orthorhombic silver bismuth selenide (Ag5BiSe4) in Immm was studied in DFT (r2SCAN), where its volume equals 24.2 Å³ per atom.